Computed values

| compound | theory | remark | energy of substitutional Ga above the most favourable Ga configuration there [eV] | energy of substitutional Ga paired with an Ru-site vacancy, relative to the lowest-energy Ga state there [eV] | energy of the Ga interstitial/interstitialcy relative to the lowest-energy Ga configuration there [eV] |
|---|---|---|---|---|---|
| Ga diffusion along the Σ7 (21-30)[0001] symmetric tilt grain boundary in hcp Ru | PBEsol | the same calculation in r2SCAN missed its lab check | 0.00 | 0.91 | 1.44 |